Calculated properties

optB88-vdW predicts that Ga4PdIr2Ba (R-3m, No. 166) has a DOS near EF (about ±0.2 eV) of 0.352 states/eV per atom.
r²SCAN+SOC gives the (100) surface of Pd7Mo (I4/mmm, No. 139) (5.8 Å film) a DOS near EF (about ±0.2 eV) of 1.101 states/eV per atom.
r²SCAN+D3(BJ) predicts that SnAu2Sb2 (R-3m, No. 166) has a DOS near EF (about ±0.2 eV) of 0.440 states/eV per atom.
r²SCAN predicts that the (110) surface of Mo5Ir4Rh (P4/mmm) (3.9 Å film) has a DOS near EF (about ±0.2 eV) of 0.849 states/eV per atom.